Ba3O(O2)2 (space group I4mm), (110) surface | r2SCAN | specific surface energy 0.46 J m⁻²
Ge7Se12Cl4 (space group P-4) | r2SCAN+rVV10 | enthalpy of formation -0.48 eV atom⁻¹
hexagonal NiRh2 (space group P6_3/mmc, hexagonal) | r2SCAN | highest magnetic moment on any atom 1.07 Bohr magnetons | magnetic polarization J 0.77 T | magnitude of the spin polarization at the Fermi level 34 % | magnetic energy difference ΔE = E_other − E_FM (lowest-energy other order) 7 meV per magnetic atom
orthorhombic BiSn5Se6 (space group Amm2, orthorhombic), pair: Bi Sn | PET-MAD, in a cluster expansion on structures that the potential relaxed and DFT didn't | fraction of antisite defects at 1000 K (ML potential cluster expansion) 83.3 % | ordering energy from an MLIP-based cluster expansion 1 meV atom⁻¹
L10 PtZn (102) | r2SCAN | specific surface energy 1.67 J m⁻²
orthorhombic Na3Cu26 (space group Cmcm, orthorhombic) | r2SCAN+rVV10 | enthalpy of formation 0.03 eV atom⁻¹
tetragonal Zr4RhIn (space group P4/mmm, tetragonal), neutral indium vacancy (V_In), In-rich | r2SCAN | E_f 4.07 eV
tetragonal LiScGeO4 (space group P4_122, tetragonal) | r2SCAN | density ρ 4.26 g/cm³ | formation energy ΔE_cp relative to the most competing phases 27 meV atom⁻¹ | E_coh 5.65 eV atom⁻¹
monoclinic Ba2PbTeO6 (31-1) (space group C2/m, monoclinic) | r2SCAN+rVV10 | electron affinity E_ea calculated with a semilocal XC functional 2.90 eV | semilocal IP 5.24 eV
monoclinic Y7Cu16Sc8BTe32 (space group Cm, monoclinic) | HSEsol | theoretical bandgap 0.56 eV
Heusler Cu2TiIn (110) | r2SCAN (remark: on (110), with the saddle 0.13 eV below the gas) | energy barrier for dissociating gaseous H2 on the surface (r²SCAN) 0 eV
monoclinic NaSrCaInO4 (space group P2/c, monoclinic) | r2SCAN | mean atomic volume 13.8 Å³ per atom